First-principles data

compound  space group  case  method  remark  result
tetragonal Ni2Sn  No. 129  -  LDA  -  atomic volume 13.6 Å³/atom
rhombohedral RbYIn2F6  No. 146  pressurized to 3 GPa  HSE06  -  computed band gap 4.16 eV
monoclinic MgZn4Al2  No. 12  -  r2SCAN  doubtful  density of electronic states g(E) within roughly 0.2 eV on either side of the Fermi level 0.295 states/eV per atom
orthorhombic ordered Sr0.75Ca0.25O  No. 65  -  HSE06  -  computed band gap 4.81 eV
orthorhombic W3VCN  No. 44  (010) biaxial strain, ε = -3%  PBEsol  without LO-TO splitting  highest optical phonon frequency at Γ 839 cm^-1
orthorhombic Cs2KNaOI2  No. 71  (001) biaxial strain, ε = -2.4%  B3LYP+SOC  -  computed direct band gap 3.240 eV
rhombohedral LaFeO3  No. 167  -  PBEsol+DMFT  -  computed band gap 2.85 eV
Cu2CrScO4  C2/m  -  r2SCAN  -  shear modulus (VRH average) 54.52 GPa; polycrystalline Young's modulus (Hill) 147.0 GPa; highest zone-center phonon frequency of the computed cell 746.1 cm^-1; maximum atom-resolved spin moment 2.624 μB; ν (Hill average) 0.348; aggregate compressional wave velocity VP 6.794 km s⁻¹
orthorhombic HfCuZn  No. 71  -  PET-OMAD-S (machine-learned potential)  -  frequency of the lowest Γ-point optical mode (negative values denote imaginary frequencies) 43.34 cm^-1
orthorhombic MgRuGa  No. 47  (100) biaxial strain, ε = +2.4%  HSE06  -  density of electronic states g(E) within roughly 0.2 eV on either side of the Fermi level 0.450 states/eV per atom; mean Fermi velocity ⟨vF⟩ 5.796 10⁵ m/s; strain energy per atom 10.94 meV/atom; average of the two in-plane principal stresses (tension taken as positive) 3.767 GPa
rhombohedral RbAgBr2  No. 166  -  PBEsol  -  atomic volume 29.7 Å³/atom
orthorhombic LiInSeS  No. 24  -  r2SCAN+rVV10  -  average electron effective mass 0.28 m_e